Calculations on the (Ga_In + N_O) complex in bixbyite diindium trioxide (charge +2, spin 1/2, on the In site with 6 O at a mean 2.19 Å, about C1 symmetry, nucleus: Ga with 4 O at 1.91 to 2.05 Å and 1 N at 1.92 Å, part of the defect, 1.92 Å from the atom with the most spin) with DD-PBE0 on HSE06 geometries yield a quadrupole coupling eQVzz/h of ⁶⁹Ga of 17.1 MHz and a net spin on the atom (in its Voronoi cell) of -0.001 electrons. With ωB97M-V/SMD//B3LYP-D4 with no outer waters, we obtain for aqueous [Fe(C2H7NO)2(H2O)2]²⁺ (octahedral, quintet, ligand bound by 2 alcohol OH and 2 amine N, protonated at coordinated alcohol O ×2; ligand, in any protonation state: ethanolamine) an intrinsic atomic orbital charge on Fe of 1.40 e, a mean intrinsic atomic orbital charge per ethanolamine ligand of 0.21 e, a mean intrinsic atomic orbital charge per water ligand of 0.09 e, an intrinsic atomic orbital charge on the most positive H of 0.437 e and a spin population on Fe of 3.78. Calculations on a free-standing [10-10] nanowire (d = 0.62 nm) of Al3Cu2 (P-3m1, #164) (wire stoichiometry Al9Cu6, 15 atoms in the 1D unit cell) with PBEsol on rescaled r2SCAN geometries (remark: run without spin, though it may be magnetic) yield a density of states at the Fermi level of 0.874 states/(eV atom). Calculations on a Zn atom (bonded to 4 O; to 5 O without the defect; 3.59 Å from the defect) at an O vacancy holding two H (charge 0; as two H on metals; the missing O was bonded to 1 Ga and 3 Zn; nearest metals Ga at 1.7 Å, Zn at 2.2 Å, Zn at 2.4 Å, Zn at 2.5 Å and Zn at 3.3 Å) in amorphous Ga-Zn-O with Ga:Zn = 1:2 with r²SCAN (remark: such values missed their lab check; a learned potential made the glass; includes a lasting rearrangement of the glass) yield a quadrupole coupling C_Q of ⁶⁷Zn of -18.8 MHz and a field-gradient asymmetry η of 0.57.